DFT results

Eu(OH)Cl [P6$_3$mc]
functional: r²SCAN+rVV10
mass density: 4.83 g cm⁻³
cohesive energy: 4.56 eV per atom

Lu$_3$InO$_6$ [R3]
functional: hybrid DFT (HSE06)
atomic volume: 13 Å^3/atom

Ba$_4$Co$_3$O$_7$ [I$\bar{4}$3m]
functional: a learned potential
MLIP-relaxed energy of the most stable alternative polymorph from a structure search relative to the MLIP-relaxed crystal: -82 meV per atom

Cr$_3$O$_8$ [P$\bar{1}$]
functional: hybrid DFT (HSE06)
formation energy: -1.4 eV per atom

radium telluride (RaTe) [Fm$\bar{3}$m]
functional: hybrid DFT (HSE06)
calculated minimum direct band gap: 2.85 eV

EuTiBO$_5$ [C2/c]
functional: DFT (r2SCAN)
remark: the magnetic order is undecided
total magnetic moment per atom: 0.8 μB per atom

LiNO₃ [#167]
functional: PBEsol, Reuss's bound at 300 K
bulk modulus in the Reuss approximation at 300 K calculated with the PBEsol functional: 31.4 GPa
experimental value: bulk modulus = 40 GPa

NaSbS2 [Cc]
functional: rev-vdW-DF2
formation energy: -0.7 eV per atom

Sr$_2$SbTe [C2/m]
functional: DFT (r2SCAN)
calculated band gap: 0.1 eV

SrBeH$_4$ [I4$_1$/amd]
functional: DFT (r2SCAN)
total magnetic moment per atom: 0.0 μB per atom

quadruple perovskite NaMn$_7$O$_{12}$ [Im$\bar{3}$]
functional: DFT (r2SCAN)
average voltage for full Na extraction: 3.28 V

YMo$_3$O$_6$ [R3]
functional: r²SCAN+U
largest local moment: 1.77 Bohr magnetons
saturation magnetisation μ_0M_s: 0.28 T
energy by which FM order is favored over the best competing order: -97.7 meV per magnetic atom